Formula & Space group & System & Theory & Remark & Result \\
\hline
dehydrated amorphous SiO$_2$ with strained, exposed Si sites and 1.4 free OH/nm² & - & Si atom (bonded to 2 H and 2 N) of intact adsorbed SiH2(NHtBu)2, coverage 0.69 per nm² & r2SCAN on r2SCAN+rVV10 geometries & one small patch, and a learned potential made the glass; the surface is metastable, as it has a lower form & ground-state q$_{Bader}$(Si) 2.82 e; atoms-in-molecules (AIM) charge on Si with the core vacancy present and its charge counted 2.33 e; adsorbate's uptake of Bader electrons in response to core ionisation (overstates the charge transfer) 0.11 \\
bare monoclinic ZrO2(-111) & - & surface Zr atom (bonded to 6 O, and to N of the adsorbate; 0.9 Å below the adsorbate-free surface's top heavy atom) beside intact adsorbed trisilylamine, coverage 0.75 per nm² & r2SCAN on r2SCAN+rVV10 geometries & at best metastable, as a reacted form is lower & ground-state q$_{Bader}$(Zr) 2.65 e; atoms-in-molecules (AIM) charge on Zr with the core vacancy present and its charge counted 2.67 e \\
SiHCl$_3$(ads) → SiCl$_3$(ads) + H(ads) on C54 TiSi$_2$(111) (Si termination, CH$_3$CH(CH$_3$)O precoverage 4.4 nm⁻²) & - & 1.36 nm² cell & harmonic transition-state theory on optB88-vdW//rev-vdW-DF2 & the same calculation in rev-vdW-DF2 missed its lab check on clean surfaces' barriers; the surface itself rearranges; the layer rearranges into a lower form than its reference; the layer has a lower arrangement that the search missed; the barrier may be too high, as the path starts above the reactants' lowest state; counts from the reactant's rearranged layer; the top may be too high, as its layer is in a higher form than the reactant's; the search may have missed a lower arrangement of the layer; the barrier may be too low, as DFT didn't follow the whole path; may be too fast, as any rise to the separated fragments isn't counted & base-10 logarithm of the forward reaction rate constant in s⁻¹ at 200 °C -3.0; base-10 logarithm of the forward reaction rate constant in s⁻¹ at 300 °C -0.2; base-10 logarithm of the forward reaction rate constant in s⁻¹ at 400 °C 1.8 \\
the aqueous cleavage of the Si-C bond of SiF3-CH2NH2 (a cluster model of a low-k film, as made or after a plasma) by acid hydrolysis with H3O⁺ & - & 3 further explicit waters, etchant at 1 mol/L, associative path & PBE0-D3(BJ)/SMD//B3LYP-D4 & this method missed its lab check; the change with temperature is unreliable & log10 of the Eyring rate constant per bond (s⁻¹) at 80 °C and 1 M etchant -5.8; log10 of the Eyring rate constant per bond (s⁻¹) at 160 °C and 1 M etchant -2.4 \\
unsupported 6-cation-layer (001) slab cleaved from ferroelectric o-HfO$_2$ (Pca21) & - & polar axis c, with 1 × (O replaced by 2 F) on each face per 26 Å² cell, faces named by its polarization as cut & r2SCAN+rVV10 & not checked against measurements; the film left that phase as it relaxed, and what it became depends on the search & surface excess stress per side of the slab, parallel to the 5.01 Å cell axis (negative if compressive) -1.90 N/m; excess stress per surface transverse to the 5.01 Å cell edge (positive values tensile) 2.14 N/m; unsigned excess shear stress τ per film face along the cell's 5.01 Å side 1.01 N/m \\
InSb:Te (F-43m, N_Te = 2.3×10²⁰ cm⁻³, 1.56% of Sb sites) & - & periodic array of neutral dopants, at the undoped r2SCAN+rVV10 lattice, no spin-orbit coupling & LAK on r2SCAN geometries & not checked against measurements; the sampled k-points may miss some valleys & ε$_F$ − ε$_c$ for the undoped host with a jellium background at matched electron concentration 0.762 eV \\
Si(110):H (1 H per top Si) & - & etch step (*Si)(*SiH)Si(OH)2 + H2O(g) → (*SiH)Si(OH)3 + *SiH (H2O breaking the Si-Si back bond; once the site has reacted with 1 H2O), 1.25 nm² cell & r2SCAN+rVV10 & this method missed its lab check on barriers & barrier height ΔE‡ above the adsorbed pre-reaction complex 1.09 eV; energy of the transition state with respect to the infinitely separated reactants 0.58 eV; backward barrier 2.20 eV; largest energy rise from any state to a later one on the reaction profile (overall barrier) 1.09 eV \\
As vacancy near the interface of Al$_2$O$_3$ on As-terminated GaAs(001) & - & 0.7 Å into the GaAs from interface 1, the upper As-terminated (001) face of GaAs against Al2O3, at a site bonded to 2 Al + 2 Ga & HSE06 hybrid DFT & one site in one model; one charge is only metastable; the defect moves or rebonds away from this site; includes a wider rearrangement of the stack; this method missed its lab check; includes rebonding & defect level above the GaAs VBM for a change of charge from 0 to +1 with atoms frozen in the initial-state geometry -0.32 eV; energy gained by relaxing the defect in charge state +1 from the geometry of charge state 0 0.31 eV; mass-weighted displacement ΔQ between charge states +1 and 0 14.0 amu^½ Å \\
a-InGaO (In:Ga = 1:5) & - & O atom (bonded to 1 In and 3 Ga; to 1 In and 2 Ga without the defect; 2.28 Å from the defect) at an O vacancy (charge 0; the missing O was bonded to 3 Ga; nearest metals Ga at 1.4 Å, Ga at 1.8 Å, Ga at 2.2 Å, Ga at 3.4 Å and Ga at 3.4 Å) & HSE06 on r2SCAN geometries & such values missed their lab check; a learned potential made the glass & oxygen-17 quadrupolar coupling C_Q -3.56 MHz \\
splitting of surface-bound CH$_3$CH$_2$OH into surface-bound CH$_2$CH$_2$OH and H on the iridium (111) surface already carrying 1.9 cyclopentadienyl ligands per square nanometer & - & 1.61 nm² cell & harmonic transition-state theory on r2SCAN+rVV10//rev-vdW-DF2 & the same calculation in rev-vdW-DF2 missed its lab check on clean surfaces' barriers; the layer has a lower arrangement that the search missed & base-10 logarithm of the forward reaction rate constant in s⁻¹ at 200 °C 5.2; base-10 logarithm of the forward reaction rate constant in s⁻¹ at 300 °C 6.3; base-10 logarithm of the forward reaction rate constant in s⁻¹ at 400 °C 7.2; common logarithm of the rate constant of the back reaction in s⁻¹ per site, at 300 °C and unit coverages 4.4 \\
neighbouring Nb_Mo + C_S defect pair in a free-standing 2H-MoS$_2$ monolayer & - & - & HSE06 hybrid DFT & such sites, shapes and spins missed their lab check & d$_{NN}$(C–Mo), q = -2 2.02 angstrom; net Bader charge of C in the -2 charge state -1.00 e \\
a free-standing (-111) film of 5 cation layers cut from monoclinic (P21/c) Hf0.5Zr0.5O2 & - & Hf and Zr in alternate planes, with 4 HF taken up on each face per 44 Å² cell & r2SCAN on r2SCAN+rVV10 geometries & not checked against measurements; sensitive to the arrangement of H & absolute difference in E$_{vac}$ between the top and bottom surfaces 0.03 eV \\
RhF$_6$ on the (111) surface of rhodium precovered with 6.0 NH species per nm² & - & 1.01 nm² cell & rev-vdW-DF2 & the layer rearranges into a higher form than its reference, and a lower one may exist & nearest-neighbour F_ads–Rh_surf distance 2.11 angstrom; longest Rh-F bond length in the adsorbate 2.01 angstrom \\
the gas-phase insertion TaH3Cp2 + GeH2 → TaH2(GeH3)Cp2 & - & - & transition-state theory with Eckart tunneling on PBE0-D3(BJ)//ωB97X-D3(BJ) & the same calculation in ωB97M-V missed its lab check on rates; in ωB97M-V at 300 °C it's limited by collisions, so only an upper bound; overstated, as the saddle lies below the reactants; may be far slower at low pressure & log10 k$_{HPL}$ at 100 °C (k in cm³/molecule/s) -9.5; log10 k$_{HPL}$ at 200 °C (k in cm³/molecule/s) -9.5; log10 k$_{HPL}$ at 300 °C (k in cm³/molecule/s) -9.5; log10 k$_{HPL}$ at 400 °C (k in cm³/molecule/s) -9.4 \\
complex of one sulfur vacancy and 2 hydrogen atoms near the interface of amorphous HfO$_2$ on single-layer WS$_2$ & - & 1.5 Å into the monolayer WS2 from interface 1 & HSE06+D3(BJ) & one site in one model; not checked against measurements & total binding energy with respect to 2 isolated H atoms (positive = stable), with the charge state held at -1 5.22 eV; total binding energy with respect to 2 isolated H atoms (positive = stable), with the charge state held at -2 5.08 eV; binding energy (positive if bound) relative to 2 free H atoms (Fermi level at the CBM of monolayer WS2) 5.22 eV \\
cubic Mo$_3$Al & Pm$\bar{3}$n & Pt$_{Mo}$ center & r2SCAN meta-GGA & - & Bader charge on Pt -1.93 e; Pt site moment, m(Pt) 0 μ_B; trace of the relaxation volume tensor 0.8 Å3; minimum Pt-Mo distance 2.57 angstrom; minimum Pt-Al distance 2.74 angstrom \\
a-InZnO (In:Zn = 5:1) & - & Zn atom (bonded to 4 O at 1.90 to 2.07 Å), defect-free, quenched sample 3 & LAK on r2SCAN geometries & such values missed their lab check; a learned potential made the glass; the sign means little, as η is near 1 & C_Q (e²qQ/h) of ⁶⁷Zn -18.6 MHz \\
gaseous GeEtCl3 & - & name: trichloro(ethyl)germane & CCSD(T)//ωB97X-D3(BJ) & not checked against measurements & vertical IP 11.14 eV; adiabatic ionisation potential (AIP) 10.28 eV; adiabatic electron affinity (AEA) 1.12 eV; VDE (anion) 3.02 eV \\
(100) face of Si$_{0.5}$Ge$_{0.5}$, 2×1 reconstructed and covered with one hydrogen per dimer atom, after gaining 3.3 HCl units per square nanometer & - & recoil ejection of Cl from the surface, kick along the outward normal to the Cl atom, which has 1 Cl-Si bond to the surface and is outermost, 1.22 nm² cell at 0 K & r2SCAN+rVV10 on r2SCAN geometries & not checked against measurements & single-point removal energy of neutral Cl with no geometry optimization 4.52 eV \\
WCl$_6$ + HCOOH → W(HCOO)Cl$_5$ + HCl (gas-phase protonolysis) & - & - & ωB97M-V//ωB97X-D3(BJ) & this method missed its lab check on transition metals' reaction enthalpies & Gibbs free energy of reaction at 100 °C and 1 bar 3.1 kJ mol⁻¹; Gibbs free energy of reaction at 200 °C and 1 bar 2.7 kJ mol⁻¹; Gibbs free energy of reaction at 300 °C and 1 bar 2.2 kJ mol⁻¹; Gibbs free energy of reaction at 400 °C and 1 bar 1.7 kJ mol⁻¹ \\
amorphous In-Ga-Zn oxide (In:Ga:Zn = 5:1:6) & - & O atom (neighbours Zn at 1.98 Å (which has 4 O), In at 2.03 Å (6 O), In at 2.06 Å (5 O)), defect-free, quenched sample 5 & HSE06 ΔSCF on r2SCAN geometries & not checked against measurements; a learned potential made the glass & O 1s BE shift vs. mean O BE of the defect-free film -0.56 eV \\
Sc_Hf point defect close to the interface of amorphous HfO$_2$ on amorphous InGaZn$_4$O$_7$ & - & 0.7 Å into the amorphous HfO2 from interface 1, at a site bonded to 5 O & r2SCAN meta-GGA & one site in one model; a metastable level in HSE06; the same calculation in HSE06 missed its lab check & 0/-1 trap level above the valence band edge of amorphous InGaZn$_4$O$_7$ 0.66 eV \\
a-InZnO (In:Zn = 2:1) & - & In atom (with a share of the trapped electrons; neighbours O at 2.09, 2.23, 2.28 and 2.32 Å; nearest metal Zn at 3.12 Å; 2.8 Å from the defect) at interstitial H (charge -1; as a hydroxyl; nearest metals In at 2.4 Å, In at 2.6 Å, Zn at 2.7 Å, Zn at 2.7 Å and In at 2.8 Å) & HSE06 on r2SCAN geometries & such values missed their lab check, which had only other elements; a learned potential made the glass; it may ionize in a larger cell; metals trap two of the electrons, and in HSE06 such forms are almost never as stable as charge +1 & C_Q(¹¹⁵In) -178 MHz; electric field gradient asymmetry parameter 0.85 \\
cubic aluminium & Fm$\bar{3}$m & single B-step kink (close-packed step, triangular microfacet) on (111), unreconstructed, from the vicinal (17 19 9) surface with kinks 12.8 Å apart and terraces 8.2 Å wide & DFT (PBEsol) & the same calculation in r2SCAN+rVV10 missed its lab check; not converged with the slab's thickness or the k-mesh & formation energy per kink 67 meV; estimated mean kink–kink distance for noninteracting thermal kinks at T = 25 °C 2.2 nm; estimated mean kink–kink distance for noninteracting thermal kinks at T = 200 °C 1.0 nm; estimated mean kink–kink distance for noninteracting thermal kinks at T = 400 °C 0.74 nm \\
outward diffusion of N at the Al-terminated γ-TiAl(110) surface & - & indices of the four-atom cell, 1.5 N atoms/nm², from its most stable site 2.15 to 5 Å deep to that up to 2.15 Å deep & RPBE + harmonic transition-state theory on rescaled rev-vdW-DF2 geometries and vibrations & not checked against measurements & log10 of the rate coefficient in 1/s at 200 °C -9.0; log10 of the rate coefficient in 1/s at 300 °C -5.1; log10 of the rate coefficient in 1/s at 400 °C -2.4 \\
SiH$_2$I$_2$ adsorbed on Si-terminated MnP-structured RhSi(011) (b < a < c) precovered with 10.1 F nm⁻² & - & 1.58 nm² cell & rev-vdW-DF2 & the surface itself rearranges; the layer rearranges into a lower form than its reference; the layer has a lower arrangement that the search missed; may include a further rebuilding of the surface & net charge of the adsorbed species by Bader analysis 0.47 e; Δφ on adsorption -0.87 eV; largest harmonic frequency of the adsorbed species 2262 cm⁻¹ \\
NbSi2 & P6222 & Ga on Si's site & PBEsol on r2SCAN geometries & not checked against measurements & Ga impurity formation energy, referenced to bulk Ga and bulk Si 0.52 eV \\
the third transition state in the aqueous cleavage of the Si-N bond of SiF3-NHSiH3 (a cluster model of silicon nitride) by F⁻ & - & 2 further explicit waters, etchant at 1 mol/L, associative path; at this point: 2 H transfers & B3LYP-D4/C-PCM & - & Si–N distance to the leaving group 1.884 angstrom; abs(ν$_{imag}$) 1137 cm⁻¹ \\
deposition of solid Ru from gaseous Ru(PF$_3$)$_5$ and CH$_3$CH(CH$_3$)OH by Ru(PF$_3$)$_5$ + 15 CH$_3$CH(CH$_3$)OH → Ru + 15 CH$_3$C(CH$_3$)O + 5 PH$_3$ + 15 HF, with all other species gaseous & - & - & rev-vdW-DF2 & this method missed its lab check, putting depositions too far uphill & ΔG$_{rxn}$ (300 °C, each gas at 1 bar) -0.39 eV \\
amorphous In-Ga-Zn oxide (In:Ga:Zn = 1:1:2) & - & O atom (bonded to 2 In and 2 Zn; 3.52 Å from the defect) at two interstitial H from a split H2 (charge 0; as one H on metal and a hydroxyl; the metals nearest to either H are Zn at 1.6 Å, Zn at 2.5 Å, In at 2.6 Å, In at 2.6 Å and In at 2.8 Å) & LAK on r2SCAN geometries & such values missed their lab check; a learned potential made the glass & oxygen-17 quadrupolar coupling C_Q 2.02 MHz \\
amorphous In-Ga-Zn-O (In:Ga:Zn = 2:1:2) & - & Zn atom (bonded to 4 O; 2.38 Å from the defect) at interstitial H (charge +1; as a hydroxyl; nearest metals Zn at 2.4 Å, In at 2.7 Å, In at 2.7 Å, In at 2.8 Å and Zn at 2.9 Å) & r2SCAN meta-GGA & not checked against measurements; a learned potential made the glass; without the cell's charged background, about 0.2 eV higher per unit of positive charge; with the core hole its sign may differ & initial-state Zn 1s binding energy relative to the average for zinc in the defect-free film 0.33 eV; Zn 1s BE shift (initial state only, same atom, defective minus pristine) 0.02 eV \\
the gas-phase ion-pair formation e⁻ + Ru(acac)2(cod) → Ru(acac)2⁻ + cod⁺ + e⁻ & - & acac: acetylacetonato, cod: 1,5-cyclooctadiene & PBE0-D3(BJ)//ωB97X-D3(BJ) & not checked against measurements & thermochemical threshold at 0 K 9.47 eV \\